Computed values

Q: What does GGA-PBEsol give for MoCo5RhGa (space group Pmmm)?
A: The magnetization M is 0.0 Bohr magnetons per atom.

Task: estimate the rigid-ion Morse (force field) result for Sr3Ti2ZrO9 (space group P-3m1) (-2.4% biaxial strain in the (0001) plane).
Answer: ΔE vs. the undeformed cell 16.45 meV atom⁻¹ and mean in-plane stress σ_∥ (positive = tensile) -8.884 GPa

Task: estimate the WC result for SrCuIn3 (space group I4mm, No. 107) (same cell size and shape as LaCuIn3).
Answer: near-Fermi-level density of states (DOS, window half-width ≈ 0.2 eV) 0.366 states/eV per atom

Task: estimate the optPBE-vdW result for PdGeS4 (space group P2/m) (at 4 GPa).
Answer: wavenumber of the lowest-lying optical phonon at the Brillouin zone centre (negative if imaginary) 119.8 cm^-1